Calculated properties

Q: What does r²SCAN give for BiSbO4 (I41/a)?
A: The formation energy is -1.44 eV per atom.